{"compound": "Ta5Nb5Mn2", "space_group": "Pmma", "system": "2 + 2 superlattice", "method": "MS-PBEl", "density of states within about 0.4 eV of the Fermi level [states/eV per atom]": 0.960}
{"compound": "orthorhombic LaYIr2As2", "space_group": "Pmm2", "system": "periodic 2/2 multilayer", "method": "r2SCAN", "density of states within about 0.4 eV of the Fermi level [states/eV per atom]": 0.536}